Calculated properties

[PBEsol (partly with r2SCAN force constants) + T-matrix and Boltzmann transport] diamond-cubic Ge, substitutional tellurium (Te(Ge)), q = +1, 1 unpaired spin, defect density 1e20 cm⁻³, without phonon-carrier scattering (remark: the same calculation in r2SCAN missed its lab check on dopants that give free carriers; leaves out scattering by the defect's spin or reorientation; from a small supercell, whose images affect the defect strongly; the host's gap nearly or wholly closes in this functional): mean phonon-defect scattering rate at 0.5 THz (force-constant perturbation only) = 0.040 ns⁻¹, mean phonon-defect scattering rate at 1 THz (force-constant perturbation only) = 0.79 ns⁻¹, mean phonon-defect scattering rate at 1.5 THz (force-constant perturbation only) = 7.9 ns⁻¹, mean phonon-defect scattering rate at 2 THz (force-constant perturbation only) = 38 ns⁻¹, mean phonon-defect scattering rate at 3 THz (force-constant perturbation only) = 23 ns⁻¹, mean phonon-defect scattering rate at 4 THz (force-constant perturbation only) = 8.3 ns⁻¹
[HSE06 on r2SCAN geometries] In-Ga-O in the amorphous phase (In:Ga at. ratio 1:5), O atom (bonded to 3 Ga; 2.90 Å from the defect) at an O vacancy (charge 0; the missing O was bonded to 4 Ga; nearest metals Ga at 1.9 Å, Ga at 1.9 Å, Ga at 2.4 Å, Ga at 2.8 Å and Ga at 3.1 Å) (remark: such values missed their lab check; a learned potential made the glass; includes a lasting rearrangement of the glass): ¹⁷O C_Q = 6.91 MHz
[r²SCAN] Si-I, germanium–tellurium defect pair (Ge(Si)–Te(Si)), net spin moment: 0 μB for charge +2, 1 μB for charge +1 (remark: such values missed their lab check): emission bandwidth at 0 K for electron capture by a center of charge +2 = 0.06 eV, 0 K emission peak width (FWHM) for capture of a VBM hole by the +1 charge state = 0.07 eV
[r²SCAN] amorphous In-Ga oxide (In:Ga = 2:1), In atom (bonded to 6 O and 1 H; to 6 O without the defect; 1.94 Å from the defect) at interstitial H (charge -1; as H on metal; nearest metals In at 1.9 Å, In at 1.9 Å, Ga at 2.6 Å, In at 3.2 Å and Ga at 3.3 Å) (remark: such values missed their lab check, which had only other elements; a learned potential made the glass; usually not the lowest form at this charge; includes a lasting rearrangement of the glass): C_Q(¹¹⁵In) = -125 MHz, ηQ = 0.76
[HSE06 on r2SCAN geometries] amorphous mixed oxide of indium, gallium and zinc in the atomic proportions 1:3:6, Zn atom (neighbours O at 1.93, 2.00 and 2.01 Å; H at 1.64 Å; nearest metal Zn at 2.93 Å; 1.64 Å from the defect) at an O vacancy holding one H (charge +1; as H on metal; the missing O was bonded to 4 Zn; nearest metals Zn at 1.8 Å, Zn at 2.1 Å, Zn at 2.7 Å, Zn at 2.8 Å and Ga at 3.5 Å) (remark: such values missed their lab check; a learned potential made the glass): ⁶⁷Zn NQCC (C_Q) = -14.3 MHz, ηQ = 0.34
[optB88-vdW//rev-vdW-DF2] adsorbed RuCl2 on Al/Ru-terminated RuAl(110) (remark: the same calculation in rev-vdW-DF2 missed its lab check): formation energy E_f with respect to solid ruthenium and gaseous HCl and H2 = -1.45 eV
[r²SCAN] H-capped Si0.5Ge0.5(100)-(2×1) surface (one H per dimer atom) to which 19.6 O per nm² have been added, recoil ejection of SiO from the surface, kick along the outward normal to the group SiO as a whole with ligands that it shared with its neighbours, which has 2 Si-O, 1 Si-Ge and 1 O-Si bonds to the surface and whose Si lies 4.75 Å below the highest atom, 1.22 nm² cell at 0 K (remark: Bader's method divides the host's own bonds unreliably): q_Bader of the kicked Si (before the kick) = 2.46 e, mean Bader charge on the bonded Ge neighbors before the kick = -0.10 e, mean Bader charge on the bonded Si neighbors before the kick = 3.08 e
[transition-state theory on r2SCAN+rVV10] α-Al2O3(0001) hydroxylated to 15.3 bridging OH/nm², reaction O-H* + SiH3Me → O-SiH2Me* + H2 (first ligand exchange), cell area 1.37 nm² (remark: this method missed its lab check on barriers; a higher saddle may lie on the way): log_10 k(300 °C) for barrier crossing by the adsorbed reactant (k in s⁻¹) = 0.9, log_10 k(400 °C) for barrier crossing by the adsorbed reactant (k in s⁻¹) = 2.4
[CCSD(T)//ωB97X-D3(BJ)] the gas-phase dissociative ionization e⁻ + TiF4(OH2) → TiF4⁺ + H2O + 2 e⁻ (remark: not checked against measurements; some of this molecule's thresholds have a large triples correction): thermochemical threshold at 0 K = 14.98 eV
[r2SCAN ΔSCF] In-Ga-O in the amorphous phase (In:Ga at. ratio 3:1), O atom (of a hydroxyl; neighbours Ga at 1.88 Å (which has 5 O), In at 2.16 Å (6 O), In at 2.63 Å (6 O); H at 0.991 Å; 0.99 Å from the defect) at interstitial H (charge -1; as a hydroxyl; nearest metals Ga at 2.3 Å, Ga at 2.4 Å, In at 2.8 Å, In at 3.0 Å and In at 3.1 Å) (remark: a learned potential made the glass; it may ionize in a larger cell; metals trap two of the electrons, and in HSE06 such forms are almost never as stable as charge +1; without the cell's charged background, about 0.2 eV higher per unit of positive charge): O 1s XPS binding energy shift vs. the mean over O atoms in the defect-free film = 1.02 eV
[r2SCAN+rVV10//rev-vdW-DF2] NiCp(NO) adsorbed on Al-terminated NiAl(100) (remark: the same calculation in rev-vdW-DF2 missed its lab check; an adsorbate's ring lies on the surface, and has nearly left its metal): adsorption energy ΔE_ads (exothermic negative) = -4.20 eV, ΔE_form, energy zero set by solid Ni and CH4, NH3, H2O and H2 gases = 6.19 eV
[r²SCAN] F diffusion along the Σ13 (31-40)[0001] symmetric tilt grain boundary in hcp Ru (remark: this method missed its lab check): substitutional fluorine energy relative to the most stable fluorine state there = 0.00 eV, energy of the F_Ru–V_Ru pair relative to the most stable F state there = 0.93 eV, energy of the F interstitial relative to the lowest-energy F configuration there = 0.15 eV
[rev-vdW-DF2] β-Si3N4(0001) with NH2 and NH coverages of 6.0 and 6.0 nm⁻², band of the antisymmetric Si-N stretch of NH bonded to two Si (one mode per cell) at the reacting site after the step N-H* + SiPh(OMe)3 → N-SiPh(OMe)2* + MeOH, 1.5 nm² surface cell (remark: the product may have lower forms): mean bond length ⟨r⟩ of the stretching bonds = 1.722 Å
[HSE] cubic ordered Ga0.875Al0.125As (F-43m, No. 216), fluorine substituting for arsenic (F(As)), ordered-alloy host, Wyckoff position 16e, coordinated by 1 Al and 3 Ga (mean bond length 2.45 Å): shortest F–Al separation, defect charge +2 = 1.73 Å, F displacement from the ideal lattice site, charge state +2 = 0.64 Å, shortest F–Al separation, defect charge 0 = 1.79 Å, F displacement from the ideal lattice site, charge state 0 = 1.21 Å
[HSE06 + one-dimensional multiphonon theory] wurtzite GaN, aluminum–lithium defect pair (Al(Ga)–Li(Ga)), net spin moment: 3 μB for charge +1, 2 μB for charge 0 (remark: the same atoms are lower as another defect; the spin is unsure; from an extrapolated curve; such values missed their lab check badly, and real capture can be far faster): hole capture cross section by direct multiphonon emission at room temperature for the defect in charge state 0 = 2.5e-16 cm², hole capture cross section by direct multiphonon emission at 150 K for the defect in charge state 0 = 4.6e-17 cm², hole capture cross section by direct multiphonon emission at 450 K for the defect in charge state 0 = 5.5e-16 cm², hole capture coefficient Cp at room temperature by direct multiphonon capture, initial charge state 0 = 2.6e-09 cm³/s, thermal activation energy of σp near 300 K, hole capture by the defect in charge state 0 = 0.06 eV
[DD-PBE0 on HSE06 geometries] rutile TiO2 (P4_2/mnm, No. 136), vacancy on the oxygen sublattice (V(O)), charge 0, spin 1, about C1 symmetry, nucleus: O with 3 Ti at 1.75 to 2.03 Å, 7.2 Å from the atom with the most spin: isotropic hyperfine parameter a for ¹⁷O = 2.62 MHz, uniaxial hyperfine constant b of the oxygen-17 nucleus (A∥ = a + 2b) = -1.05 MHz, nuclear quadrupole coupling constant of ¹⁷O = 1.32 MHz, net spin within the atom's Voronoi cell = 0.012 electrons
[rev-vdW-DF2//r2SCAN+rVV10] adsorbate-free Si(001)-(2×1) strained biaxially by +3.0% in the surface plane, neutral Te atom on Si's site, 2.51 nm² supercell (remark: r2SCAN+rVV10 missed its lab check; includes a rearrangement of the surface; its electronic state is in doubt): surface-layer segregation energy, referenced to the ninth layer, negative if favourable = -2.82 eV, layer-9-to-layer-2 segregation energy, negative values favour segregation = -1.15 eV, ΔE(9→4) under a dimer row, negative when favorable = -1.42 eV
[DD-PBE0 on HSE06 geometries] β-Ga2O3 (C2/m, No. 12), lithium–silicon defect pair (Li(Ga)–Si(Ga)), charge 0, spin 1/2, on the Ga site with 4 O at a mean 1.84 Å and the Ga site with 4 O at a mean 1.84 Å, about C1 symmetry, nucleus: Ga with 4 O at 1.83 to 1.87 Å, 3.34 Å from the atom with the most spin: CQ(⁶⁹Ga) = 16.4 MHz, net spin within the atom's Voronoi cell = -0.002 electrons
[r2SCAN molecular dynamics] initially clean Al(111) surface with Br at a coverage of 4.8 × 10¹⁴ cm⁻², recoil ejection of Br from the surface, kick along the outward normal to the Br atom, which has 1 Br-Al bond to the surface and is outermost, 0.83 nm² cell at 0 K, one trajectory after a recoil of 3.912 eV, the departing fragment being the kicked atoms with any ligands that hung on them, less any that have broken away: normal-component kinetic energy of the leaving fragment at 16.99 fs = 3.60 eV, normal-component kinetic energy of the leaving fragment at 36.05 fs = 2.84 eV, normal-component kinetic energy of the leaving fragment at 57.65 fs = 1.94 eV, normal-component kinetic energy of the leaving fragment at 81.03 fs = 1.37 eV, normal-component kinetic energy of the leaving fragment at 108.3 fs = 1.19 eV, normal-component kinetic energy of the leaving fragment at 143.36 fs = 0.55 eV
[r2SCAN on PBEsol geometries] Ti48C12N40 in amorphous form, melt-quench model (remark: some light atoms bonded to each other; a learned potential made the glass): approximate fractional Ti character of the projected DOS at εF = 90 %, approximate fractional C character of the projected DOS at εF = 2 %, approximate fractional N character of the projected DOS at εF = 7 %
[PBE0-D3(BJ)/SMD//B3LYP-D4] aqueous Nb-O scission with H2O2 as the etching species (no O-O cleavage, NbO(OH)2-ONbO(OH)2 cluster for Nb2O5), alternative path (not the lowest found) with the incoming ligand adding to the metal first, 3 extra explicit waters, 1 M etchant (remark: this method missed its lab check; the metal has fewer neighbors than in many solids, so may react far more easily than its film; the metal may hold too few waters; ωB97M-V's barriers on metals are below measured ones; forms with a further bridge, which can be much lower, were left out): Δ‡G at 25 °C (greatest increase from the reactants or any preceding local minimum) = 45.2 kJ mol⁻¹
[r2SCAN on r2SCAN+rVV10 geometries] amorphous HfO2 bearing 6.7 fluorine atoms per square nanometer, N atom (bonded to 2 C and Hf; one of 2 alike) of intact adsorbed Hf(NMe2)4, surface coverage 0.84 nm⁻² (remark: one small patch, and a learned potential made the glass; the surface is metastable, as it has a lower form): Q_Bader of N (ground state) = -1.29 e, q_Bader(N) with the core hole (hole charge included) = -1.19 e, ΔN_Bader of the adsorbate (core-hole state minus ground state, overestimates charge transfer) = 0.12, max–min spread in initial-state N 1s chemical shifts among like atoms = 0.12 eV
[ωB97M-V/C-PCM//B3LYP-D4] silicon-germanium bond oxidation by an aqueous etchant of H2O2 plus NH3 in the Si(GeH3)3-GeH3 cluster used to model SiGe, extra explicit H2O: 3, etchant: 1 M and preassociated, oxidation: multistep (remark: this method missed its lab check; ωB97M-V's barriers for Ge and SiGe are far above those from measured etch rates): Δ‡G at 25 °C (greatest increase from the reactants or any preceding local minimum) = 99.7 kJ mol⁻¹, log10 of the per-bond transition state theory rate in s⁻¹ at 25 °C with 1 M preformed etchant complex = -4.7
[rev-vdW-DF2] Al(CH3)3 adsorbate on Rh(111) precovered with acetylacetonate (acac) at an areal density of 1.9 nm⁻², 1.57 nm² cell, acac: acetylacetonate (remark: this method missed its lab check on clean surfaces; an adsorbed state may be short-lived): adsorption energy ΔE_ads (exothermic negative) = -1.95 eV